First-principles data

P3121 BiPO4(10-10) on I-4 BPO4(100) by r2SCAN+rVV10 -> work of separation 1.03 J/m², interface dipole -1.11 eV
MgCoMn3O8 in Cm by HSE06 -> calculated least direct gap 1.91 eV
HfRhAuZn in I-4m2 by r2SCAN -> field gradient Vzz (Au) -1.64 ×10²¹ V/m², field gradient's asymmetry (Au) 0.00, quadrupole coupling size (Au) 21.7 MHz, highest NQR line (Au) 10.9 MHz
K2Au2SnS4 in P-1 by r2SCAN+SOC -> undoped Seebeck coefficient (best conducting, 900 K) -659 μV/K, undoped Seebeck coefficient (second, 900 K) -798 μV/K, undoped Seebeck coefficient (third, 900 K) -688 μV/K